Computed values

At the r2SCAN+D3(BJ)+SOC level, Al1 Pt2 Y1 (11-20) (R-3m, rhombohedral) (6.5 Å film) shows a vacuum work function of 4.08 eV.